Simulation summary

* reaction Ti(N(CH3)2)3Cp(g) + 2 H2(g) + 2 SiH4(g) → TiSi2(s) + 3 HCN(g) + 8 CH4(g): r2SCAN+rVV10//rev-vdW-DF2 (remark: this method missed its lab check, putting depositions too far uphill) E<sub>elec</sub>(products) − E<sub>elec</sub>(reactants) -1.94 eV, Δ<sub>r</sub>G at 200 °C, p<sub>i</sub> = 1 bar for every gas -5.96 eV, Δ<sub>r</sub>G at 300 °C, p<sub>i</sub> = 1 bar for every gas -6.84 eV, Δ<sub>r</sub>G at 400 °C, p<sub>i</sub> = 1 bar for every gas -7.71 eV
* reaction Sc(N(CH3)2)3(g) + SiH3N(CH3)2(g) → ScSi(s) + 4 CH3NCH2(g) + 7/2 H2(g): RPBE//rev-vdW-DF2 (remark: this method missed its lab check, putting depositions too far uphill) E<sub>elec</sub>(products) − E<sub>elec</sub>(reactants) 3.61 eV, Δ<sub>r</sub>G at 200 °C, p<sub>i</sub> = 1 bar for every gas -0.54 eV, Δ<sub>r</sub>G at 300 °C, p<sub>i</sub> = 1 bar for every gas -1.26 eV, Δ<sub>r</sub>G at 400 °C, p<sub>i</sub> = 1 bar for every gas -1.99 eV
* reaction Rh(acac)(CO)2(g) + 1/2 CH3OH(g) → Rh(s) + Hacac(g) + 1/2 HCHO(g) + 2 CO(g), Hacac: acetylacetone (enol), acac: acetylacetonate: RPBE//rev-vdW-DF2 (remark: this method missed its lab check, putting depositions too far uphill) E<sub>elec</sub>(products) − E<sub>elec</sub>(reactants) 1.69 eV, Δ<sub>r</sub>G at 200 °C, p<sub>i</sub> = 1 bar for every gas 0.12 eV, Δ<sub>r</sub>G at 300 °C, p<sub>i</sub> = 1 bar for every gas -0.17 eV, Δ<sub>r</sub>G at 400 °C, p<sub>i</sub> = 1 bar for every gas -0.45 eV
* reaction 13 Al(CH3CH(CH2)CH3)3(g) + 9 Cu(P(CH3)3)(acac)(g) → Cu9Al4(s) + 9 Al(CH3CH(CH2)CH3)2(acac)(g) + 21 CH3C(CH2)CH3(g) + 9 P(CH3)3(g) + 21/2 H2(g), acac: acetylacetonate: RPBE//rev-vdW-DF2 (remark: this method missed its lab check, putting depositions too far uphill) E<sub>elec</sub>(products) − E<sub>elec</sub>(reactants) -10.21 eV, Δ<sub>r</sub>G at 200 °C, p<sub>i</sub> = 1 bar for every gas -31.03 eV, Δ<sub>r</sub>G at 300 °C, p<sub>i</sub> = 1 bar for every gas -34.70 eV, Δ<sub>r</sub>G at 400 °C, p<sub>i</sub> = 1 bar for every gas -38.37 eV
* the reaction 5 Mo(C6H6)2(g) + 3 SiH3CH3(g) → Mo5Si3(s) + 21/2 C6H6(g) + 15/2 H2(g): optB88-vdW//rev-vdW-DF2 (remark: this method missed its lab check, putting depositions too far uphill) E<sub>elec</sub>(products) − E<sub>elec</sub>(reactants) -8.46 eV, Δ<sub>r</sub>G at 200 °C, p<sub>i</sub> = 1 bar for every gas -15.23 eV, Δ<sub>r</sub>G at 300 °C, p<sub>i</sub> = 1 bar for every gas -16.50 eV, Δ<sub>r</sub>G at 400 °C, p<sub>i</sub> = 1 bar for every gas -17.78 eV
* reaction Pt(MeCp)(CH3)3(g) + 3/4 HCHO(g) → Pt(s) + cyclo[C(CH2)CHCHCHCH](g) + 3/2 C2H2(g) + 3/4 CO(g) + 17/4 H2(g): rev-vdW-DF2 (remark: this method missed its lab check, putting depositions too far uphill) E<sub>elec</sub>(products) − E<sub>elec</sub>(reactants) 5.12 eV, Δ<sub>r</sub>G at 200 °C, p<sub>i</sub> = 1 bar for every gas 0.65 eV, Δ<sub>r</sub>G at 300 °C, p<sub>i</sub> = 1 bar for every gas -0.08 eV, Δ<sub>r</sub>G at 400 °C, p<sub>i</sub> = 1 bar for every gas -0.82 eV
* reaction 2 Ni(tmeda)Cl2(g) + 13/3 Al(CH3)3(g) → Ni2Al3(s) + 4/3 AlCl3(g) + 2 tmeda(g) + 13/4 C2H4(g) + 13/2 CH4(g), tmeda: tetramethylethylenediamine: r2SCAN+rVV10//rev-vdW-DF2 (remark: this method missed its lab check, putting depositions too far uphill) E<sub>elec</sub>(products) − E<sub>elec</sub>(reactants) -5.43 eV, Δ<sub>r</sub>G at 200 °C, p<sub>i</sub> = 1 bar for every gas -8.88 eV, Δ<sub>r</sub>G at 300 °C, p<sub>i</sub> = 1 bar for every gas -9.56 eV, Δ<sub>r</sub>G at 400 °C, p<sub>i</sub> = 1 bar for every gas -10.22 eV
* reaction 67/5 CuAl(s) + Cu(P(CH3)3)Cp(g) → 8/5 Cu9Al4(s) + 3/2 Al4C3(s) + AlP(s) + 7/2 CH4(g): rev-vdW-DF2 (remark: this method missed its lab check, putting depositions too far uphill) E<sub>elec</sub>(products) − E<sub>elec</sub>(reactants) -5.16 eV, Δ<sub>r</sub>G at 200 °C, p<sub>i</sub> = 1 bar for every gas -6.55 eV, Δ<sub>r</sub>G at 300 °C, p<sub>i</sub> = 1 bar for every gas -6.78 eV, Δ<sub>r</sub>G at 400 °C, p<sub>i</sub> = 1 bar for every gas -7.01 eV
* the reaction 3/4 Pt(s) + N2O(g) → 1/4 Pt3O4(s) + N2(g): r2SCAN+rVV10//rev-vdW-DF2 (remark: not checked against measurements) E<sub>elec</sub>(products) − E<sub>elec</sub>(reactants) -1.43 eV, Δ<sub>r</sub>G at 200 °C, p<sub>i</sub> = 1 bar for every gas -1.39 eV, Δ<sub>r</sub>G at 300 °C, p<sub>i</sub> = 1 bar for every gas -1.37 eV, Δ<sub>r</sub>G at 400 °C, p<sub>i</sub> = 1 bar for every gas -1.36 eV
* reaction Ru(tmm)(CO)3(g) + AlH(CH3)2(g) → RuAl(s) + 2 CH3CCH(g) + 3 CO(g) + 5/2 H2(g), tmm: trimethylenemethane: RPBE//rev-vdW-DF2 (remark: this method missed its lab check, putting depositions too far uphill) E<sub>elec</sub>(products) − E<sub>elec</sub>(reactants) 4.21 eV, Δ<sub>r</sub>G at 200 °C, p<sub>i</sub> = 1 bar for every gas 0.13 eV, Δ<sub>r</sub>G at 300 °C, p<sub>i</sub> = 1 bar for every gas -0.60 eV, Δ<sub>r</sub>G at 400 °C, p<sub>i</sub> = 1 bar for every gas -1.33 eV
* reaction Ir(hfac)(CO)2(g) + 4 CH3CH(CH3)OH(g) → Ir(s) + 4 CH3C(CH3)O(g) + 3/2 C2H2(g) + 4 CO(g) + 6 HF(g), hfac: hexafluoroacetylacetonate: rev-vdW-DF2 (remark: this method missed its lab check, putting depositions too far uphill) E<sub>elec</sub>(products) − E<sub>elec</sub>(reactants) 6.53 eV, Δ<sub>r</sub>G at 200 °C, p<sub>i</sub> = 1 bar for every gas -2.43 eV, Δ<sub>r</sub>G at 300 °C, p<sub>i</sub> = 1 bar for every gas -4.10 eV, Δ<sub>r</sub>G at 400 °C, p<sub>i</sub> = 1 bar for every gas -5.77 eV
* reaction ZrCp2Cl2(g) + 2 SiH3N(CH3)2(g) → ZrSi2(s) + 6 C2H4(g) + 2 HCN(g) + 2 HCl(g): RPBE//rev-vdW-DF2 (remark: this method missed its lab check, putting depositions too far uphill) E<sub>elec</sub>(products) − E<sub>elec</sub>(reactants) 6.52 eV, Δ<sub>r</sub>G at 200 °C, p<sub>i</sub> = 1 bar for every gas 1.08 eV, Δ<sub>r</sub>G at 300 °C, p<sub>i</sub> = 1 bar for every gas 0.01 eV, Δ<sub>r</sub>G at 400 °C, p<sub>i</sub> = 1 bar for every gas -1.04 eV
* reaction MoCp(CO)2(NO)(g) + 21/4 O2(g) → Mo(s) + 4 CO2(g) + 3 CO(g) + 1/2 N2(g) + 5/2 H2O(g): optB88-vdW//rev-vdW-DF2 (remark: this method missed its lab check, putting depositions too far uphill) E<sub>elec</sub>(products) − E<sub>elec</sub>(reactants) -20.31 eV, Δ<sub>r</sub>G at 200 °C, p<sub>i</sub> = 1 bar for every gas -22.85 eV, Δ<sub>r</sub>G at 300 °C, p<sub>i</sub> = 1 bar for every gas -23.36 eV, Δ<sub>r</sub>G at 400 °C, p<sub>i</sub> = 1 bar for every gas -23.88 eV
* reaction HfCp2Cl2(g) + SiH4(g) → HfSi(s) + 2 CpH(g) + 2 HCl(g): RPBE//rev-vdW-DF2 (remark: this method missed its lab check, putting depositions too far uphill) E<sub>elec</sub>(products) − E<sub>elec</sub>(reactants) 2.96 eV, Δ<sub>r</sub>G at 200 °C, p<sub>i</sub> = 1 bar for every gas 1.56 eV, Δ<sub>r</sub>G at 300 °C, p<sub>i</sub> = 1 bar for every gas 1.27 eV, Δ<sub>r</sub>G at 400 °C, p<sub>i</sub> = 1 bar for every gas 0.98 eV
* reaction WO2Cl2(g) + H2O(g) → W(s) + 3/2 O2(g) + 2 HCl(g): rev-vdW-DF2 (remark: this method missed its lab check, putting depositions too far uphill) E<sub>elec</sub>(products) − E<sub>elec</sub>(reactants) 8.06 eV, Δ<sub>r</sub>G at 200 °C, p<sub>i</sub> = 1 bar for every gas 6.97 eV, Δ<sub>r</sub>G at 300 °C, p<sub>i</sub> = 1 bar for every gas 6.79 eV, Δ<sub>r</sub>G at 400 °C, p<sub>i</sub> = 1 bar for every gas 6.60 eV
* the reaction 2 MoCl5(g) + 10/3 (CH3)2NNH2(g) → Mo2N(s) + 10/3 CH3NCH2(g) + 7/6 N2(g) + 10 HCl(g): rev-vdW-DF2 (remark: this method missed its lab check, putting depositions too far uphill) E<sub>elec</sub>(products) − E<sub>elec</sub>(reactants) 2.06 eV, Δ<sub>r</sub>G at 200 °C, p<sub>i</sub> = 1 bar for every gas -5.37 eV, Δ<sub>r</sub>G at 300 °C, p<sub>i</sub> = 1 bar for every gas -6.64 eV, Δ<sub>r</sub>G at 400 °C, p<sub>i</sub> = 1 bar for every gas -7.92 eV